{"formula": "(101) surface of α-cristobalite SiO₂ with a single-silanol density of 4.9 nm⁻²", "case": "surface O atom (bonded to Si, and to Hf of the adsorbate; 0.3 Å below the adsorbate-free surface's top heavy atom) beside the adsorbed product of the step Hf-O-H* + Ti(OMe)4 → Hf-O-Ti(OMe)3* + MeOH (earlier: HfCl4 binds at O-H and loses Cl as HCl, then H2O replaces the grafted group's Cl with OH, releasing HCl (three times)), at a coverage of 0.61/nm²", "xc": "r²SCAN+rVV10", "remark": "the product may have lower forms", "bonded O–Si distance [Å]": 1.60, "O–Hf bond length to the adsorbate [Å]": 1.97}
{"formula": "bare Si(100), with buckled dimers (p(2×2))", "case": "O atom (in C3H9OSi; bonded to Si, and to Si of the surface) of reacted SiMe3(OMe) (split into C3H9OSi (on Si) and CH3 (on Si)), coverage 0.85 per nm²", "xc": "r²SCAN+rVV10", "remark": "other products may be lower", "bonded O–Si distance [Å]": 1.66, "adsorbate–surface O–Si bond length [Å]": 1.63, "vertical offset Δz from the highest non-H atom of the pre-adsorption surface [Å]": 1.3}